Simulation summary

compound, space group, case, theory, remark, result
single O vacancy in the near-interface region of an amorphous SiO₂/(2̄01)-oriented β-Ga₂O₃ structure, -, "1.7 Å into the β-Ga2O3 from interface 1, total charge +2, reaction: H in the O vacancy + H on a nearby anion → the vacancy + H2", HISS + transition-state theory with a kT/h prefactor, one path at one site in one model; not checked against measurements, log10 of the zero-point-corrected reverse rate per second (at 125 °C) 5.8; log10 of the zero-point-corrected reverse rate per second (at 400 °C) 8.9
monoclinic HfO2, P21/c, "Lu on Hf's site next to W on Hf's site, charge 0, spin 1/2, about C1 symmetry, nucleus: W with 7 O at 1.92 to 2.22 Å, part of the defect and with the most spin", DD-PBE0 on HSE06 geometries, -, net spin on the atom (in its Voronoi cell) 0.753 electrons
dissociation of adsorbed HCOOH to adsorbed HCO and OH on the Rh(211) surface with CH₂CHCH₂ preadsorbed at a coverage of 2.8 nm⁻², -, supercell area of 1.07 nm², RPBE//rev-vdW-DF2, "an adsorbed state may be short-lived; the layer rearranges into a higher form than its reference, and a lower one may exist", reverse activation barrier from the separately adsorbed products 0.85 eV
"fluorinated α-Al2O3(1-102), with 8.2 terminal F and 8.2 bridging F per nm²", -, "recoil ejection of AlF3 from the surface, kick along the outward normal to the group AlF3 as a whole with ligands that it shared with its neighbours, which has 3 Al-O and 4 F-Al bonds to the surface and whose Al lies 1.57 Å below the highest atom, 1.22 nm² cell at 0 K", r2SCAN molecular dynamics, "not checked against measurements; may be off, as the trajectory didn't conserve energy well; the threshold for a recoil of one of its atoms alone could be quite different", threshold recoil energy 9.58 eV; ratio of the threshold recoil energy to the frozen-atom removal energy 0.84